According to DFT (PBE), chalcopyrite CdSnAs2 has a mean atomic volume of 29.7 Å^3/atom.
According to SCAN, MgAuSn (space group F-43m) (on the lattice of MgCuSn) has an electronic DOS in a window of about ±0.2 eV centered on the Fermi energy of 0.302 states/eV per atom and an average electron speed at the Fermi level of 11.04 10⁵ m/s.
According to PBE+D3(BJ), BiNbC2 (space group #186) (P = 2 GPa) has a theoretical E_g^dir of 0.820 eV.
At the PET-OMat-S (machine-learned potential) level, ZrCrN2 (space group #187) (remark: not the ground state) shows a mean atomic volume of 12.6 Å^3/atom.